DFT results

Q: What does r2SCAN+rVV10 shifted to the HSE06 gap give for TaSe₂ (tantalum diselenide) [Pm, No. 6]?
A: The refractive index at 589 nm nearly parallel to a* is 2.77, the n(589 nm) at 5° from c is 2.81 and the refractive index nb at 589 nm is 3.17.

Task: estimate the r2SCAN+rVV10 result for Hg₃TlSb₂Br₃ [Pbcm, No. 57].
Answer: b-axis hole effective mass 0.25 m₀, c-axis hole effective mass 0.26 m₀ and hole effective mass along a 1.1 m₀

Task: estimate the r2SCAN+rVV10 result for C₄H₈CdCl₂N₈ [P2₁/c, No. 14].
Answer: Cd 4d PDOS per atom integrated over occupied states 10, cadmium 4d band centre (filled states only, valence band top at zero) -6.59 eV, C 2p PDOS per atom integrated over occupied states 2.0, carbon 2p band centre (filled states only, valence band top at zero) -5.46 eV, N 2p PDOS per atom integrated over occupied states 4.0 and nitrogen 2p band centre (filled states only, valence band top at zero) -4.34 eV

Q: What does r2SCAN meta-GGA give for PbCuSm [P6₃mc, No. 186] (remark: metallic, and in good metals electrons carry most of the heat)?
A: The electronic thermal conductivity κe at room temperature estimated using the Wiedemann-Franz law is 21 W m⁻¹ K⁻¹, the Pugh's ratio B/G is 1.55, the longitudinal wave speed cL is 3.73 km/s, the shear sound velocity is 2.20 km/s, the average sound velocity is 2.44 km/s, the Debye temperature (ΘD) is 254 K and the minimum lattice thermal conductivity is 0.55 W m⁻¹ K⁻¹.

Q: What does r2SCAN meta-GGA give for Au4Ga2Sn5 [C2/m]?
A: The Sn 5s PDOS per atom integrated over occupied states is 1.7, the Sn 5s-band center vs. EF (occupied states) is -6.77 eV, the Sn 5p PDOS per atom integrated over occupied states is 2.4 and the Sn 5p-band center vs. EF (occupied states) is -3.38 eV.

Task: estimate the r2SCAN meta-GGA result for RhRuCaGe₂ [I4̄m2, No. 119].
Answer: free-carrier plasma frequency 3.87 eV, r.m.s. Fermi speed 4.70 ×10⁵ m/s, ρ0λ product 16.3 ×10⁻¹⁶ Ω m², minimum plasma frequency 3.50 eV, maximum plasma frequency 4.53 eV and ρ × λ (best axis) 11.9 ×10⁻¹⁶ Ω m²

Q: What does r2SCAN+rVV10 give for CaTlPO₄ [P2₁/m, No. 11]?
A: The convex hull distance ΔE_hull is 55 meV per atom, the cohesive energy Ec is 5.35 eV per atom, the ρ is 5.12 g/cm³ and the ΔEf with SOC is -2.537 eV per atom.

Task: estimate the r2SCAN meta-GGA result for PtRh₃Y₂ [R3̄m, No. 166].
Answer: V/N 17.8 Å^3/atom

Task: estimate the r2SCAN+rVV10 result for CuTe₂ (copper ditelluride) [Pnnm, No. 58].
Answer: wavelength of the dip in R(λ) 400 nm and reflectivity at the dip 32 %

Q: What does r2SCAN meta-GGA give for Ag2Au2Zn3 [C2/m]?
A: The minimum gold–zinc bond distance d_min is 2.67 Å and the minimum silver–zinc bond distance d_min is 2.75 Å.

Q: What does r2SCAN meta-GGA give for Pd₇La₃Sb₄ [C2/m, No. 12]?
A: The electronic density of states at the Fermi level N(EF) is 0.48 per eV per atom.

Q: What does r2SCAN meta-GGA give for M'-europium orthotantalate?
A: The largest spin magnetic moment in an atom-centered sphere is 5.94 Bohr magnetons.

Q: What does r2SCAN meta-GGA give for GaIn₈Pd₃ [Pm3̄m, No. 221]?
A: The stiffness coefficient c11 is 108 GPa, the stiffness coefficient c12 is 60.0 GPa and the stiffness coefficient c44 is 29.7 GPa.

Q: What does r2SCAN meta-GGA give for Ba2ZnSn7 [P-4m2]?
A: The calculated electronic band gap is 0.00 eV.

Q: What does r2SCAN+U give for NpRb₄O₅ [I4, No. 79]?
A: The minimum neptunium–oxygen bond distance d_min is 2.00 Å and the minimum rubidium–oxygen bond distance d_min is 2.79 Å.

Task: estimate the r2SCAN meta-GGA result for Rh₂Y₇Se₂ [Imm2, No. 44].
Answer: hyperbolic spectral bandwidth Δ(ħω) 0.00 eV and mean imaginary part of the interband dielectric function from 800 to 2500 nm 32

Task: estimate the r2SCAN meta-GGA result for W₂La₂N₅ [P4/mmm, No. 123].
Answer: wavelength of the dip in R(λ) 390 nm and reflectivity at the dip 31 %

Task: estimate the r2SCAN meta-GGA result for Ag₃RhLa₄ [P4/mmm, No. 123].
Answer: Fermi-level DOS projected onto La 5d orbitals (per eV per La atom) 1.13, Fermi-level DOS projected onto La 4f orbitals (per eV per La atom) 0.12, Fermi-level DOS projected onto Rh 4d orbitals (per eV per Rh atom) 0.34 and Fermi-level DOS projected onto Ag 4d orbitals (per eV per Ag atom) 0.078

Q: What does r2SCAN meta-GGA give for TaNaO₂ [P6₃/mmc, No. 194]?
A: The cohesive energy per atom with spin-orbit coupling (SOC) is 6.00 eV per atom.

Task: estimate the r2SCAN+rVV10 result for Cu6TiNbTe8 [P-4m2].
Answer: electronic density of states N(EF) with SO coupling 0.57 per eV per atom

Task: estimate the r2SCAN meta-GGA result for Co₇Fe₂Y₃ [R3̄m, No. 166].
Answer: V/N 14.8 Å^3/atom

Task: estimate the r2SCAN meta-GGA result for Ca2ScIrO6 [C2/m].
Answer: minimum iridium–oxygen bond distance d_min 1.95 Å, minimum scandium–oxygen bond distance d_min 2.06 Å and minimum calcium–oxygen bond distance d_min 2.34 Å

Task: estimate the r2SCAN meta-GGA result for Au₃Y [P6₃/mmc, No. 194].
Answer: dNN(Au–Au) 2.95 Å and minimum yttrium–gold bond distance d_min 3.04 Å

Q: What does r2SCAN meta-GGA give for AgPdAs2O7 [C2]?
A: The ρ is 5.56 g/cm³.